Simulation summary

- V_O defect in the interface region of a-ZrO2 on a-Al2O3, depth in a-ZrO2 = 5.4 Å, relative to interface 1: HISS (remark: one site in one model; a lower structure may be missing; the same calculation in HSE06 missed its lab check) thermodynamic transition level ε(+2/0) relative to the valence band maximum of amorphous ZrO2 4.72 eV